DFT results

Within HSEsol, FrLuSiS4 in P212121 is found to have a cell volume per atom of 26 A^3/atom.